r²SCAN predicts that Hg3Be2Se4Te in Imm2 (on the lattice of Cd3Be2Se4Te) has a calculated direct band gap of 0.230 eV.
HSE predicts that Zr$_2$NiAs$_2$ in No. 194 has a ΔH$_f$ of -1.2 eV atom⁻¹.
r²SCAN gives MgScZr in No. 107 a cell parameter a of 3.254 Å, a c lattice constant of 13.28 Å, a theoretical density of 3.790 g/cm^3 and a ⟨d$_{NN}$⟩ of 3.150 Å.
HSE predicts that RbAlS$_2$ in No. 71 has a ΔH$_f$ of -1.4 eV atom⁻¹.
HSE06+D3 predicts that C$_{18}$H$_4$F$_4$N$_4$Se$_4$ in No. 2 has a theoretical density of 2.464 g/cm^3, a ⟨d$_{NN}$⟩ of 1.335 Å, a cell parameter a of 4.177 Å, a lattice parameter b of 6.726 Å, a c lattice constant of 16.37 Å and a mean distance between the selenium site and the 2 closest atoms of 1.888 Å.
GGA-PBEsol gives DyCuOSe in No. 129 (-0.75% biaxial strain parallel to (100)) a DOS within ~0.2 eV of E$_F$ of 1.777 states/eV per atom, a spin polarization ratio near the Fermi energy of -98.30 %, a largest on-site spin moment of 4.758 μB, an elastic strain energy of 3.179 meV atom⁻¹ and a mean in-plane stress σ$_∥$ (positive = tensile) of -1.259 GPa.
r²SCAN predicts that Pb$_3$Ge$_{12}$Si in No. 160 has a theoretical density of 6.095 g/cm^3, a ⟨d$_{NN}$⟩ of 2.509 Å, a cell parameter a of 4.171 Å, a c lattice constant of 82.52 Å and a mean distance between the lead site and the 4 closest atoms of 2.662 Å.
TPSS gives Ba$_2$PbTe$_3$ in No. 164 (+1% biaxial strain parallel to (0001)) a calculated energy band gap of 1.7 eV.
GGA-PBEsol gives Sn$_3$Si$_4$Ge$_7$ in No. 160 (R3m-type order, 14% pairs of dissimilar atoms) a ΔH$_f$ of 0.1 eV atom⁻¹.
HSE gives K$_2$TeBrCl$_5$ in No. 107 (under uniaxial strain of -1.2% in the [100] direction) a calculated energy band gap of 3.1 eV.
r²SCAN predicts that lapieite (CuNiSbS$_3$) (+0.5% biaxial strain parallel to (001)) has a calculated direct band gap of 0.484 eV.
DFT-LDA predicts that TiSn in No. 194 has a calculated energy band gap of 0.0 eV.